DFT results

DFT-HSE06 run on tetragonal Cs2TcBr4I2 (No. 139), neutral technetium vacancy, 36-atom supercell, referenced to the pure elements (remark: doubtful: it includes the strain energy of another functional's geometry) finished: defect formation enthalpy ΔHf = 2.2 eV